Co₃RhO₈H₄ (Pmc2₁), nonmagnetic calculation by r²SCAN+U+rVV10 -> E_f -1.10 eV atom⁻¹